Calculated properties

| Formula | Space group | Functional | Remark | Result |
|---|---|---|---|---|
| MgTi11O20 (magnesium titanium oxide) | Pm | r2SCAN+U | - | mean Bader charge on magnesium atoms 1.77 e; mean Bader charge on titanium atoms 2.21 e; mean Bader charge on oxygen atoms -1.30 e |
| ZrNi5Al4 | P4/mmm | DFT (r2SCAN) | - | imaginary part of the dielectric constant due to interband transitions at 3 eV 10; imaginary part of the dielectric constant due to interband transitions at 5 eV 9.0 |
| C8H14Cu2N6O5 | C2/c | hybrid DFT (HSE06) | - | theoretical minimum direct energy gap 3.90 eV |
| Zn2BeWN4 (zinc beryllium tungsten nitride) | Pmn2_1 | DFT (r2SCAN) | - | 3d orbital population per Zn atom (occupied states) 9.9; occupied Zn 3d band center relative to the valence band maximum -5.46 eV; 5d orbital population per W atom (occupied states) 3.5; occupied W 5d band center relative to the valence band maximum -3.85 eV; 2p orbital population per N atom (occupied states) 4.4; occupied N 2p band center relative to the valence band maximum -2.82 eV |
| CoRuRh2 intermetallic | Pmmm | DFT (r2SCAN) | - | theoretical band gap Eg 0.00 eV |
| CsK2Sn2Br7 (cesium potassium tin bromide) | Imm2 | DFT (r2SCAN) | - | band gap Eg neglecting spin-orbit coupling (r2SCAN) 1.96 eV |
| KNbV2O8 | Pnma | DFT (r2SCAN) | - | enthalpy of formation -2.65 eV per atom |
| Fr2YInBr6 (francium yttrium indium bromide) | Fm-3m | r2SCAN+rVV10 shifted to the HSE06 gap | - | threshold energy for direct absorption of 10 per micrometer 4.43 eV; absorption coefficient at 589 nm from direct transitions 0.00 per μm; ideal solar cell efficiency for a 0.5 μm thick absorber with direct absorption only 0.9 % |
| Y12Co5Sn intermetallic | Immm | DFT (r2SCAN) | - | theoretical band gap including spin-orbit coupling 0.00 eV |
| LaY3Pt2 intermetallic | Pmc2_1 | DFT (r2SCAN) | - | La 5d contribution to N(EF) in states per eV per La atom 1.12; La 4f contribution to N(EF) in states per eV per La atom 0.092; Y 4d contribution to N(EF) in states per eV per Y atom 0.87; Pt 5d contribution to N(EF) in states per eV per Pt atom 0.13 |
| Nb6MnIn intermetallic | Pm-3 | DFT (r2SCAN) | metallic, and in good metals electrons carry most of the heat | K/G 1.86; longitudinal sound velocity 5.68 km s⁻¹; vt 3.18 km s⁻¹; mean acoustic wave velocity 3.54 km s⁻¹; Debye temperature 402 K; κL,min 0.98 W/(m K) |
| AgNiIrF6 (silver nickel iridium fluoride) | P-31c | r2SCAN+U shifted to the HSE06 gap | - | no(589 nm) 1.68; refractive index along the c axis at 589 nm 1.65 |
| ZrVMo intermetallic | Imma | DFT (r2SCAN) | - | mean Bader atomic volume of zirconium 15.5 Å³; mean Bader atomic volume of vanadium 14.6 Å³; mean Bader atomic volume of molybdenum 22.0 Å³ |
| Zr3TeCl7 | P3m1 | r2SCAN+rVV10 | - | mean Bader atomic volume of zirconium 14.1 Å³; mean Bader atomic volume of tellurium 41.1 Å³; mean Bader atomic volume of chlorine 30.7 Å³ |
| CsPbGaF6 | P312 | r2SCAN shifted to the HSE06 gap | - | long-wavelength refractive index 1.50; electronic contribution to the dielectric constant 2.25; optical constant n at 589 nm 1.51; long-wavelength birefringence 0.029; double refraction for 589 nm light 0.029; reciprocal dispersive power 48 |
| Sr4RhCuZn2 intermetallic | P-6m2 | r2SCAN+rVV10 | - | modulus of elasticity in shear 9.7 GPa; Young modulus 26.0 GPa; Poisson ratio 0.34; theoretical density 4.19 g/cm3; modulus of hydrostatic compression 24.6 GPa; A^U 1.6 |